{"compound": "ScZrCS", "space_group": "P-3m1", "method": "DFT-r2SCAN", "average Sc Bader charge [e]": 1.74, "average Zr Bader charge [e]": 1.86, "average C Bader charge [e]": -2.21, "average S Bader charge [e]": -1.40}
{"compound": "GdTe3", "space_group": "Cmcm", "method": "r2SCAN+rVV10", "EFG Vzz (Gd) [×10²¹ V/m²]": 0.36, "Gd quadrupolar asymmetry parameter ηQ": 0.43, "size of the Gd NMR quadrupolar coupling CQ [MHz]": 11.1, "Gd NQR frequency ν_NQR (highest line) [MHz]": 5.74}